Simulation summary

ordered Ba<sub>0.5</sub>Ca<sub>0.5</sub>AuAg in P-3m1, under 2 GPa; MS-B86bl; density of states within about 0.2 eV of the Fermi energy 0.301 states/eV per atom
MoVS3Te in P3m1; SCAN+rVV10; total magnetic moment per atom 0.15 Bohr magnetons per atom